* InGaZnO₄ (amorphous), O atom (bonded to 2 In and 1 Ga; 3.38 Å from the defect) at an O vacancy holding one H (charge -1; as H on metal; the missing O was bonded to 1 In, 1 Ga and 1 Zn; nearest metals In at 1.5 Å, Ga at 1.6 Å, Ga at 2.6 Å, Ga at 3.5 Å and Ga at 3.6 Å): DFT (r2SCAN) (remark: not checked against measurements; a learned potential made the glass; the structure isn't a minimum in HSE06; metals trap two of the electrons, and in HSE06 such forms are almost never as stable as charge +1; without the cell's charged background, about 0.2 eV higher per unit of positive charge; with the core hole its sign may differ) O 1s BE shift (initial state only) vs. mean O BE of the defect-free film -0.63 eV, initial-state O 1s core-level binding energy shift relative to the same atom in the defect-free structure -0.36 eV